DFT results

When HfGeVO6 (P42nm) is calculated with r2SCAN+U, the calculated minimum direct band gap is 1.68 eV and the calculated band-gap energy (incl. SOC) is 1.64 eV.

When AgBi3O6 (P21/c, #14) is calculated with HSE06 hybrid DFT, the calculated minimum direct band gap is 2.31 eV, the calculated band-gap energy (incl. SOC) is 2.17 eV and the calculated spin-orbit-corrected direct band-gap energy is 2.24 eV.

We ran HSE06 hybrid DFT on LaGdCl3 (C2/m) and found that its calculated minimum direct band gap is 0.89 eV.

We ran HSE06 hybrid DFT on Ra2CdB6O12 (R-3) and found that its calculated minimum direct band gap is 6.45 eV, its calculated band-gap energy (incl. SOC) is 6.02 eV and its calculated spin-orbit-corrected direct band-gap energy is 6.39 eV.

We ran r2SCAN+rVV10 on F9N2Rb3 (P321, #150) and found that its calculated minimum direct band gap is 4.60 eV.

When Ga2S3 (P21/c, #14) is calculated with r2SCAN meta-GGA, the calculated minimum direct band gap is 2.80 eV. Experimentally, Ga2S3 (Cc) has a band gap of 3.2 eV.

When C13H11F6N4P (P21/m) is calculated with HSE06 hybrid DFT, the calculated minimum direct band gap is 4.38 eV and the calculated band-gap energy (incl. SOC) is 4.35 eV.

When LaB3O6 (C2/c) is calculated with GW (G0W0@r2SCAN), the calculated minimum direct band gap is 8.88 eV, the VBM quasiparticle weight Z is 0.80, the Z_CBM is 0.86, the calculated band-gap energy (incl. SOC) is 8.79 eV and the calculated spin-orbit-corrected direct band-gap energy is 8.84 eV.

We ran HSE06 hybrid DFT on Ruddlesden–Popper Al2Nd2O7Sr (remark: 4f levels left out) and found that its calculated minimum direct band gap is 5.12 eV.

We ran HSE06 hybrid DFT on H6Li2O6Sn (P21/c, #14) and found that its calculated minimum direct band gap is 5.92 eV, its calculated band-gap energy (incl. SOC) is 5.92 eV and its calculated spin-orbit-corrected direct band-gap energy is 5.92 eV.

We ran HSE06 hybrid DFT on F6HfZn (R-3, #148) and found that its calculated minimum direct band gap is 9.17 eV, its calculated band-gap energy (incl. SOC) is 8.65 eV and its calculated spin-orbit-corrected direct band-gap energy is 9.16 eV.

We ran r2SCAN meta-GGA on RuSe2 (Pnnm, #58) and found that its calculated minimum direct band gap is 1.34 eV.

When BiCdClSe2 (C2/m, #12) is calculated with HSE06 hybrid DFT, the calculated minimum direct band gap is 1.99 eV, the calculated band-gap energy (incl. SOC) is 1.62 eV and the calculated spin-orbit-corrected direct band-gap energy is 1.62 eV.

We ran HSE06 hybrid DFT on KBe2AsH2 (Cmcm) and found that its calculated minimum direct band gap is 3.40 eV and its calculated band-gap energy (incl. SOC) is 3.10 eV.

When K2Fe(SO4)2·6H2O (P21/c, #14) is calculated with r2SCAN+U, the calculated minimum direct band gap is 3.71 eV.

When NbO12P3Ta (R3c, #161) is calculated with HSE06 hybrid DFT, the calculated minimum direct band gap is 1.61 eV.

We ran HSE06 hybrid DFT on C6H14Cl4N4 (Pnnm, #58) and found that its calculated minimum direct band gap is 4.98 eV and its calculated band-gap energy (incl. SOC) is 4.95 eV.

When Be2CaRb2S4 (C2/m, #12) is calculated with HSE06 hybrid DFT, the calculated minimum direct band gap is 3.98 eV and the calculated band-gap energy (incl. SOC) is 3.94 eV.

We ran HSE06 hybrid DFT on F6GaZn (R-3, #148) and found that its calculated minimum direct band gap is 1.28 eV.

When CdCu2GeSeTe3 (Cm, #8) is calculated with HSE06 hybrid DFT, the calculated minimum direct band gap is 0.71 eV, the calculated band-gap energy (incl. SOC) is 0.50 eV and the calculated spin-orbit-corrected direct band-gap energy is 0.55 eV.

We ran HSE06 hybrid DFT on V2O3F (Amm2) and found that its calculated minimum direct band gap is 2.10 eV.

When Na3Pu2S6Sc (C2/m, #12) is calculated with HSE06 hybrid DFT, the calculated minimum direct band gap is 2.49 eV.

We ran HSE06 hybrid DFT on CsFePuSe3 (Cmcm, #63) and found that its calculated minimum direct band gap is 0.67 eV.

We ran HSE06 hybrid DFT on C10H12CdN10O4S2 (P21/c, #14) and found that its calculated minimum direct band gap is 5.02 eV and its calculated band-gap energy (incl. SOC) is 5.01 eV.

We ran HSE06 hybrid DFT on AsC2O6Rb (C2/c, #15) and found that its calculated minimum direct band gap is 6.31 eV and its calculated band-gap energy (incl. SOC) is 6.19 eV.

We ran HSE06 hybrid DFT on C4H15N5O5S (P-1, #2) and found that its calculated minimum direct band gap is 5.83 eV and its calculated band-gap energy (incl. SOC) is 5.79 eV.

When K4P4O8N4H4·4H2O (P21/c, #14) is calculated with HSE06 hybrid DFT, the calculated minimum direct band gap is 6.05 eV and the calculated band-gap energy (incl. SOC) is 6.00 eV.

When CuF7FeNa2 (Cc, #9) is calculated with r2SCAN+U, the calculated minimum direct band gap is 1.07 eV.

We ran HSE06 hybrid DFT on CuSe3SrTb (Cmcm, #63) (remark: 4f levels left out) and found that its calculated minimum direct band gap is 2.10 eV.

When CrSe3Y (Pnma, #62) is calculated with HSE06 hybrid DFT, the calculated minimum direct band gap is 0.72 eV.

When Na3Sm2TmSe6 (C2/m) is calculated with HSE06 hybrid DFT (remark: 4f levels left out), the calculated minimum direct band gap is 3.05 eV.

We ran HSE06 hybrid DFT on C6H15SSb (P31c, #159) and found that its calculated minimum direct band gap is 4.98 eV, its calculated band-gap energy (incl. SOC) is 4.92 eV and its calculated spin-orbit-corrected direct band-gap energy is 4.96 eV.